Crystal  System  Theory  Remark  Result
bond scission of adsorbed CH$_2$CHCC that gives CHCHCC* and H* on ruthenium (10$\bar{1}$5)  -  optB88-vdW//rev-vdW-DF2  the same calculation in rev-vdW-DF2 missed its lab check  activation barrier from the adsorbed reactant 0.73 eV
gaseous TaI  name: tantalum monoiodide  ωB97M-V//ωB97X-D3(BJ)  not checked against measurements; includes a large, rough spin-orbit shift; probably a little low, as the bonds to iodine come out too short  anion vertical detachment energy 1.96 eV
gas-phase DEA pathway of MoO$_2$(OH)$_2$ with MoO$_2$(OH)⁻ as the ionic fragment and OH as the neutral fragment  -  B2GP-PLYP-D3(BJ)//ωB97X-D3(BJ)  not checked against measurements  thermochemical threshold energy at 0 K 2.89 eV
4H-CSi  Na$_{Si}$ center, polytype 4H, cubic (k) Si site, charge state -3, N$_{def}$ = 1E20 cm^-3, carrier scattering of phonons omitted  r2SCAN + T-matrix and Boltzmann transport  this method missed its lab check on dopants that give free carriers  mean phonon-defect scattering rate from the mass change alone (2 THz) 0.0023 ns⁻¹; mean phonon-defect scattering rate from the mass change alone (3 THz) 0.012 ns⁻¹; mean phonon-defect scattering rate from the mass change alone (4 THz) 0.040 ns⁻¹; mean phonon-defect scattering rate from the mass change alone (6 THz) 0.23 ns⁻¹; mean phonon-defect scattering rate from the mass change alone (8 THz) 1.3 ns⁻¹; mean phonon-defect scattering rate from the mass change alone (12 THz) 7.7 ns⁻¹
α-cristobalite SiO$_2$(101) surface with 4.9 single silanol groups per nm²  cell's unreacted O-H bonds (5, held in place) around the step O-H* + GaMe3 → O-GaMe2* + CH4, lateral cell size 1.6 nm²  PBEsol Born charges  not checked against measurements; the product may have lower forms; rough, from few k-points  summed infrared intensity of their stretches (after the step, field normal to the surface) 29 km/mol
2H-WSe2 (P63/mmc) with Ta on 2% of the W sites (3.2×10²⁰ cm⁻³)  bulk layered crystal, periodic array of neutral dopants, at the undoped r2SCAN+rVV10 lattice, no spin-orbit coupling  TASK on r2SCAN+rVV10 geometries  not checked against measurements; the sampled k-points may miss some valleys  Fermi level below the valence band edge 0.182 eV; Fermi level below the conduction band edge 1.546 eV
the gas-phase dissociation RuO2H2⁻ → Ru(O)H2⁻ + O  -  ωB97M-V//ωB97X-D3(BJ)  not checked against measurements; unsure, as CCSD(T) disagrees  dissociation energy at 0 K 5.49 eV
HCl + Sc(OH)$_2$(OSc(OH)$_2$(H$_2$O))(H$_2$O) → ScCl(OH)$_2$(H$_2$O) + Sc(OH)$_3$(H$_2$O) in aqueous solution  undissociated species, c = 1 mol/L, pure H2O as implicit solvent only  ωB97M-V/SMD//B3LYP-D4  checked against only a few measurements  Gibbs energy of reaction at 25 °C -35.3 kJ/mol; electronic energy of reaction -23.8 kJ/mol
aqueous reaction H2O + H15FOSi10 (SMILES O[Si]1(F)[SiH]2[SiH2][SiH]3[SiH2][SiH]([SiH2]2)[SiH2][SiH]1[SiH2]3) → H17FO2Si10 (SMILES O[Si](O)(F)[SiH]1[SiH2][SiH]2[SiH2][SiH2][SiH2][SiH]([SiH2]2)[SiH2]1)  undissociated species, c = 1 mol/L, pure H2O as implicit solvent only  ωB97M-V/C-PCM//B3LYP-D4  checked against only a few measurements  Gibbs energy of reaction at 25 °C -79.3 kJ/mol
Si (Fd-3m) with Ga on 1.85% of the Si sites (9.2×10²⁰ cm⁻³)  periodic array of neutral dopants, at the undoped r2SCAN lattice, no spin-orbit coupling  HSE06 on r2SCAN geometries  not checked against measurements  shift of the valence band edge on doping (aligned at the host's cores) 0.212 eV; spectral weight kept by the valence band edge 89 %; share of the valence band edge on Ga 8.2 %; shift of the conduction band edge on doping (aligned at the host's cores) 0.066 eV; spectral weight kept by the conduction band edge 99 %; share of the conduction band edge on Ga 1.6 %
a (001) superlattice of rutile TiO2 and SnO2  7 and 1 cation planes in turn, stress-free, space group Pmna, the ideal rutile cell's axes a ≤ b  DFT (PBEsol)  the same calculation in r2SCAN+rVV10 missed its lab check; undoped rutile TiO2 comes out much too soft  soft-mode frequency along a 53 cm-1; soft-mode frequency along b 53 cm-1; soft-mode frequency along c 72 cm-1; soft-mode share of the ionic permittivity along a 0.19; soft-mode share of the ionic permittivity along b 0.19; soft-mode share of the ionic permittivity along c 0.72
clean TiN(100) surface  reaction Hf(NMe2)4 → C8H23HfN4* + H* (by C-H scission, on the surface's metal atoms; Hf(NMe2)4 = tetrakis(dimethylamido)hafnium) at a full inhibitor layer of acetic acid (bound by AcOH → C2H3O2* + ½ H2; 5.6 per nm²), lateral cell area: 1.78 nm²  rev-vdW-DF2//r2SCAN+rVV10  not checked against measurements; from a constrained structure, not a true saddle; its electronic state is in doubt  activation barrier (from the adsorbed state) 3.23 eV
WO$_3$/W(110)  -  optB88-vdW//rev-vdW-DF2  the same calculation in rev-vdW-DF2 missed its lab check  adsorption energy (negative if bound) -6.02 eV; formation energy (against W(s), H2O(g) and H2(g)) -3.27 eV
gas-phase reaction [ZnH(SH)]2 → 2 ZnH(SH)  -  CCSD(T)//PBE0-D3(BJ)  not checked against measurements  dissociation enthalpy at 298 K 92.3 kJ/mol
Si(111) with a single hydrogen atom chemisorbed on each first-layer silicon atom  etch step (*Si)SiH2F + H2O(g) → *SiH + SiH2F(OH)(g) (H2O breaking the last Si-Si back bond), periodic slab with a lateral area of 1.15 nm²  RPBE//r2SCAN+rVV10  not checked against measurements  adsorption energy before reaction (negative if bound) 0.07 eV; reaction energy (from the separated reactants to the separated products) -0.93 eV; reaction energy (from the separated reactants to the adsorbed products, before desorption) -0.83 eV; desorption energy of the gaseous product -0.10 eV
(0001) surface of β-Si$_3$N$_4$ with 6.0 OH and 6.0 NH groups per square nanometre  reaction O-H* + MoOF4 → O-MoOF3* + HF, 1.50 nm² slab cell, gas phase at 10 Pa  transition-state theory on r2SCAN+rVV10  this method missed its lab check on sticking probabilities; from a constrained structure, not a true saddle; includes a surface proton's move; the slab has a lower form; with estimated vibrations  Arrhenius activation energy of the reaction from the adsorbed state (250 °C) 1.16 eV; log10 of the prefactor of the reaction from the adsorbed state in s⁻¹ (250 °C) 13.2; log10 of the rate constant of the reaction from the adsorbed state in s⁻¹ (250 °C) 2.0